DFT results

formula; space group; functional; Hill-averaged shear modulus GH [GPa]; VRH Young's modulus [GPa]; Poisson's ratio (Hill); longitudinal sound speed in the polycrystalline material [km s⁻¹]; shear sound speed (polycrystalline) [km s⁻¹]; Debye temperature from elastic wave velocities [K]
TlKRb2I4; P2/m; PET-MAD-S 1.6 (machine-learned potential); 6.12; 15.60; 0.276; 2.209; 1.229; 112.7